| Compound | Symmetry | System | Method | Remark | d(Rh–Rh) (most elongated Rh–Rh bond, tensile strain ε = 12.5%) [Å] | d(Rh–Rh) (most elongated Rh–Rh bond, tensile strain ε = 15%) [Å] | d(Rh–Rh) (most elongated Rh–Rh bond, tensile strain ε = 17.5%) [Å] | d(Rh–Rh) (most elongated Rh–Rh bond, tensile strain ε = 20%) [Å] | d(Rh–Rh) (most elongated Rh–Rh bond, tensile strain ε = 22.5%) [Å] | d(Rh–Rh) (most elongated Rh–Rh bond, tensile strain ε = 25%) [Å] |
|---|---|---|---|---|---|---|---|---|---|---|
| Rh | Fm-3m | in tension along [100], other stresses relaxed | r2SCAN | run without spin, though a magnetic state lies lower at the highest stress; past the first instability in r2SCAN | 2.822 | 2.852 | 2.881 | 2.912 | 2.944 | 2.977 |